Computed values

Crystal; Method; Remark; Adsorption energy from the free atom (negative if bound) [eV]
single Mo adatom on Pt-substituted Cu(111) (Pt in 1/4 of the top layer); RPBE; "the same calculation in r2SCAN+rVV10 missed its lab check on metal adatoms; the added element's arrangement is assumed"; -2.211
single Ru adatom on Au-substituted Mo(110) (Au in 1/4 of the top layer); r²SCAN+rVV10; "this method missed its lab check on metal adatoms; the added element's arrangement is assumed"; -6.104